First-principles data

According to r2SCAN+rVV10, the reaction [C6H5O3P]H* + HfCl4 → [C6H5O3P]HfCl3* + HCl at a full inhibitor layer of phenylphosphonic acid (bound by PhPO3H2 + OH* → PC6H5O3* + H* + H2O; 3.3 per nm²), less one molecule per cell, on amorphous HfO2 surface bearing 6.7 OH groups per nm² (1.19 nm² supercell) (remark: not checked against measurements; one patch of a glass that a learned potential made) has a transition-state energy (relative to the separated reactants) of -0.89 eV, an activation barrier (from the adsorbed state) of 0.66 eV, a reaction energy (from the separated reactants to the adsorbed products) of -1.13 eV and a reaction energy (from the separated reactants to the separated products) of -0.78 eV.